Computed values

Co₂In₃ (P3̄m1) by SevenNet-l3i5 (machine-learned potential) -> lowest optical phonon at the zone centre (negative if imaginary) 88.62 cm⁻¹
lead aluminate (P6₃22) by HSE06 -> lowest optical phonon at the zone centre (negative if imaginary) -136.0 cm⁻¹
Pd2CuSn4 (R-3m), +3.6% shear strain between [0001] and [1-100] by r2SCAN -> lowest optical phonon at the zone centre (negative if imaginary) 48.19 cm⁻¹
cuprous oxide (Pn3̄m), +3% shear, axes [110] and [001] by HSE06 -> lowest optical phonon at the zone centre (negative if imaginary) 90.52 cm⁻¹
CdHg₃STe₃ (Amm2), (001) biaxial strain, ε = +1.6% by PBEsol -> lowest optical phonon at the zone centre (negative if imaginary) 15.89 cm⁻¹
AcHgIO₆ (P312), (0001) biaxial strain, ε = -3% by r2SCAN -> lowest optical phonon at the zone centre (negative if imaginary) -56.59 cm⁻¹, mean electronic relative permittivity 3.772, long-wavelength refractive index (mean over directions) 1.942, birefringence (extraordinary less ordinary index) -0.094
sodium nickel oxide (P2₁/c), +3% shear, axes [100] and [010] by r2SCAN -> lowest optical phonon at the zone centre (negative if imaginary) 134.4 cm⁻¹
Ir2Cu2Ag (C2/m) by PET-OMat-S (machine-learned potential) -> lowest optical phonon at the zone centre (negative if imaginary) 49.02 cm⁻¹
CdIn2Te2Se2 (C2) by r2SCAN -> lowest optical phonon at the zone centre (negative if imaginary) 48.23 cm⁻¹
zinc sulfide (R3m), lattice parameters set to ZnSe values by r2SCAN -> lowest optical phonon at the zone centre (negative if imaginary) 59.31 cm⁻¹, mean electronic relative permittivity 5.486, long-wavelength refractive index (mean over directions) 2.342, birefringence (extraordinary less ordinary index) 0.010; vs observed: unstrained ZnS (phase not stated): electronic permittivity = 5.07 (square of refractive index, labelled sodium D line); unstrained ZnS (wurtzite, P63mc): size of the birefringence = 0.02; unstrained ZnS (zincblende, F-43m): refractive index = 2.3
Mo₄W₅ (P3̄m1), lattice parameters set to Ta₄W₅ values by PBEsol -> lowest optical phonon at the zone centre (negative if imaginary) 108.9 cm⁻¹
Ba₃S₄Sr (R3̄m) by PBEsol -> lowest optical phonon at the zone centre (negative if imaginary) 55.81 cm⁻¹, mean electronic relative permittivity 4.983, long-wavelength refractive index (mean over directions) 2.232, birefringence (extraordinary less ordinary index) 0.003
AlIrLiTa (F4̄3m) by PBEsol -> lowest optical phonon at the zone centre (negative if imaginary) 172.3 cm⁻¹, mean electronic relative permittivity 20.92, long-wavelength refractive index (mean over directions) 4.574, birefringence (extraordinary less ordinary index) 0.000
SrAl2C2 (P-3m1) by PET-OMAD-S (machine-learned potential) -> lowest optical phonon at the zone centre (negative if imaginary) 142.3 cm⁻¹
BGa₃P₃Sb (Amm2) by PBEsol -> lowest optical phonon at the zone centre (negative if imaginary) 74.11 cm⁻¹
Pb₃Se₂Sn₃Te₄ (C2/m), (010) biaxial strain, ε = +1.5% by r2SCAN -> lowest optical phonon at the zone centre (negative if imaginary) -46.25 cm⁻¹
FeNb₂V₃ (R3̄m), (0001) biaxial strain, ε = +1.5% by PBEsol -> lowest optical phonon at the zone centre (negative if imaginary) 133.0 cm⁻¹
TaNb2Mn3 (P4/mmm) by HSEsol -> lowest optical phonon at the zone centre (negative if imaginary) 103.1 cm⁻¹
Heusler InNi₂Ti by LDA -> lowest optical phonon at the zone centre (negative if imaginary) 128.6 cm⁻¹
CaPdAg4 (F-43m) by r2SCAN -> lowest optical phonon at the zone centre (negative if imaginary) 36.29 cm⁻¹
TiZnBi (I4/mmm), +5.4% shear strain between [110] and [001] by PBEsol -> lowest optical phonon at the zone centre (negative if imaginary) 66.51 cm⁻¹
Na2LaBiS4 (P2/m), +0.5% uniaxial strain along [100] by r2SCAN -> lowest optical phonon at the zone centre (negative if imaginary) 40.20 cm⁻¹, mean electronic relative permittivity 5.951, long-wavelength refractive index (mean over directions) 2.439
Hg₂Pb₃Se₃Te₂ (Cm), lattice parameters set to Cd₃Hg₂Se₃Te₂ values by r2SCAN -> lowest optical phonon at the zone centre (negative if imaginary) 12.95 cm⁻¹
MgFeO2 (I41/amd) by r2SCAN (remark: doubtful: the run may have ended in a false, metastable or unconverged electronic or spin state) -> lowest optical phonon at the zone centre (negative if imaginary) -590.8 cm⁻¹
BaSrAu4Ag2Zn4 (C2/m), at 3 GPa by r2SCAN -> lowest optical phonon at the zone centre (negative if imaginary) 40.31 cm⁻¹
cobalt diboride (Pmmn) by r2SCAN -> lowest optical phonon at the zone centre (negative if imaginary) 174.7 cm⁻¹
CsF₆NaZr (P312) by r2SCAN -> lowest optical phonon at the zone centre (negative if imaginary) 52.25 cm⁻¹, mean electronic relative permittivity 1.894, long-wavelength refractive index (mean over directions) 1.376, birefringence (extraordinary less ordinary index) -0.002
LaPbSbO6 (P312), at 15 GPa by r2SCAN -> lowest optical phonon at the zone centre (negative if imaginary) -41.84 cm⁻¹, mean electronic relative permittivity 4.082, long-wavelength refractive index (mean over directions) 2.020, birefringence (extraordinary less ordinary index) -0.142
silver gallium telluride (I4̄2d) by r2SCAN -> lowest optical phonon at the zone centre (negative if imaginary) 30.34 cm⁻¹, mean lattice thermal conductivity at 300 K 1.973 W/(m K), lattice thermal conductivity across the c axis at 300 K 1.988 W/(m K), mean lattice thermal conductivity at 300 K with a single isotope of each element 1.984 W/(m K); vs observed: thermal conductivity = 1 W/(m K) (chalcopyrite, 300 K)
Ti3ZnC (Pm-3m) by PBEsol -> lowest optical phonon at the zone centre (negative if imaginary) 162.6 cm⁻¹, electron-phonon coupling constant λ 0.309, electrons' mean free path at 300 K 4.387 nm
Cd₃MgSeTe₃ (Pmm2), under uniaxial strain of -2% in the [010] direction by PBEsol -> lowest optical phonon at the zone centre (negative if imaginary) 30.77 cm⁻¹
F₈SiSr₂ (C2/m), +3% strain along [001], no Poisson relaxation by HSE06 -> lowest optical phonon at the zone centre (negative if imaginary) 82.69 cm⁻¹